DFT results

## MgYNi2P2 (P-3m1)
HSEsol results
calculated band gap: 0.00 eV

## rhombohedral Sr-Pt-Zn compound Sr2PtZn3 (R-3m)
HSE06 results
heat of formation: -0.37 eV atom⁻¹

## trigonal strontium aluminum tin hydride SrAlSnH (P3m1)
r²SCAN results
remark: doubtful: two programs disagree under PBEsol
hole effective mass (harmonic mean over directions): 0.192 m_0

## monoclinic Sn3SSe2 (C2/m)
PBEsol results
heat of formation: -0.45 eV atom⁻¹

## Pd4Al3Ga (Im-3m)
PBEsol results
bulk modulus K: 170 GPa

## orthorhombic cesium lead chloride (CsPbCl3) (Cmcm)
HSE06 results
heat of formation: -1.62 eV atom⁻¹

## Ta2V4CN2 (C2)
BEEF-vdW results
near-Fermi-level density of states (DOS, window half-width ≈ 0.2 eV): 0.473 states/eV per atom

## orthorhombic Al2B4N3P3 (C222), uniaxial strain ε = +3% along [100]
r²SCAN results
cell volume per atom: 10.4 A^3/atom

## rhombohedral ScCsSSe (R3m)
LDA results
cell volume per atom: 25.5 A^3/atom

## cubic Rh-Sn compound RhSn2 (Fm-3m)
PBEsol results
heat of formation: -0.45 eV atom⁻¹

## 2H-Si0.5Ge0.5, under biaxial strain of +1.2% in the (0001) plane
PET-OMat-S (machine-learned potential) results
cell volume per atom: 22.4 A^3/atom

## RuO2 (P42/mnm), +2.25% shear strain between [100] and [001]
HSE06 results
near-Fermi-level density of states (DOS, window half-width ≈ 0.2 eV): 0.193 states/eV per atom